Simulation summary

* Cl substituting for Si at the coincidence interface of B20 CoSi(001) with N-terminated TiN(111), one solute atom per 1.15 nm², matched at 6:15 surface cells, rotated by 0°, TiN strained by 1.5% and -2.4%: r²SCAN (remark: not checked against measurements; an idealized interface, with no sites tried inside the TiN; the host has moments that may be an artifact; the interface was relaxed in a higher electronic state) segregation energy at the most stable site, relative to a substitutional site in bulk CoSi (negative = favorable segregation) -2.49 eV
* P-for-Co substitution at the B20 CoSi(001)//O-terminated α-quartz SiO2(0001) coincidence interface, substituting for Co 1.2 Å from the interface plane, one solute atom per 1.54 nm², matched at 8:7 surface cells, rotated by 0°, SiO2 strained by 2.9% and 1.8%: r²SCAN (remark: not checked against measurements; an idealized interface, with no sites tried inside the SiO2; the partner has distorted; the host has moments that may be an artifact; the interface was relaxed in a higher electronic state; it has split into two defects; the solute relaxes over 1 Å off that site) energy change on moving the solute from a substitutional site in bulk CoSi to the segregation site -4.83 eV
* B substituting for Si at the coincidence interface of B20 CoSi(001) with Ta-terminated WC-type TaN(0001), one solute atom per 1.54 nm², matched at 8:21 surface cells, rotated by 0°, TaN strained by -0.5% and -1.5%: RPBE (remark: not checked against measurements; an idealized interface, with no sites tried inside the TaN; the interface was relaxed in a higher electronic state) segregation energy at the most stable site, relative to a substitutional site in bulk CoSi (negative = favorable segregation) -1.28 eV